- beta-Si3N4 (space group P63/m), interstitial H next to interstitial H, charge 0, C3h symmetry, atom: one of the defect's two H, with 1 H as neighbours: DFT (r2SCAN) on-site force constant along the stiffest axis (all other atoms fixed) 37.0 eV/Å², on-site force constant along the intermediate principal axis (all other atoms fixed) 1.26 eV/Å², on-site IFC (softest axis, other atoms fixed) 1.23 eV/Å², H − D isotopic difference in harmonic zero-point vibrational energy (ZPVE) 59 meV
- baddeleyite-type HfO2, Si–O defect pair (Si_Hf–O_i), charge +1, at a 3-fold site of O, C1 symmetry, atom: the defect's O, with 1 O, 1 Si and 1 Hf as neighbours: DFT (r2SCAN) on-site force constant along the stiffest axis (all other atoms fixed) 35.3 eV/Å², on-site force constant along the intermediate principal axis (all other atoms fixed) 15.1 eV/Å², on-site IFC (softest axis, other atoms fixed) 4.17 eV/Å²
- 4H-SiC (space group #186), Ga–C defect pair (Ga_Si–C_i), 4H polytype, charge -1, Cs symmetry, atom: the defect's C, with 1 C, 2 Si and 1 Ga as neighbours: DFT (r2SCAN) on-site force constant along the stiffest axis (all other atoms fixed) 65.0 eV/Å², on-site force constant along the intermediate principal axis (all other atoms fixed) 21.2 eV/Å², on-site IFC (softest axis, other atoms fixed) 12.4 eV/Å²
- zinc-blende Si0.5Ge0.5 (space group #216), F–O defect pair (F_i–O_i), an ordered alloy, charge -1, Cs symmetry, atom: the defect's F, with 1 Si as neighbours: DFT (r2SCAN) (remark: the defect has a further local mode, which wasn't calculated) on-site force constant along the stiffest axis (all other atoms fixed) 10.5 eV/Å², on-site force constant along the intermediate principal axis (all other atoms fixed) 5.63 eV/Å², on-site IFC (softest axis, other atoms fixed) 3.51 eV/Å²
- monoclinic ZrO2 (space group P21/c), C on O's site next to Ta on Zr's site, charge -1, at a 4-fold site of O, C1 symmetry, atom: the defect's C, with 1 Ta, 3 Zr and 3 O as neighbours: DFT (r2SCAN) on-site force constant along the stiffest axis (all other atoms fixed) 30.5 eV/Å², on-site force constant along the intermediate principal axis (all other atoms fixed) 17.0 eV/Å², on-site IFC (softest axis, other atoms fixed) 14.6 eV/Å²
- Si, Sn–N defect pair (Sn_Si–N_i), charge 0, Cs symmetry, atom: the defect's N, with 3 Si as neighbours: DFT (r2SCAN) on-site force constant along the stiffest axis (all other atoms fixed) 34.5 eV/Å², on-site force constant along the intermediate principal axis (all other atoms fixed) 24.5 eV/Å², on-site IFC (softest axis, other atoms fixed) 3.82 eV/Å²
- α-Al2O3 (space group R-3c), P on Al's site, charge 0, C3 symmetry, atom: the defect's P, with 3 O as neighbours: DFT (r2SCAN) on-site force constant along the stiffest axis (all other atoms fixed) 24.5 eV/Å², on-site force constant along the intermediate principal axis (all other atoms fixed) 23.2 eV/Å², on-site IFC (softest axis, other atoms fixed) 23.2 eV/Å²
- HfZrO4 (space group Pc), C on O's site next to Si on Hf's site, polar orthorhombic phase, Hf and Zr in alternate (001) planes, charge +4, at a 4-fold site of O, C1 symmetry, atom: the defect's C, with 2 O and 1 Si as neighbours: DFT (r2SCAN) on-site force constant along the stiffest axis (all other atoms fixed) 63.6 eV/Å², on-site force constant along the intermediate principal axis (all other atoms fixed) 59.3 eV/Å², on-site IFC (softest axis, other atoms fixed) 15.8 eV/Å²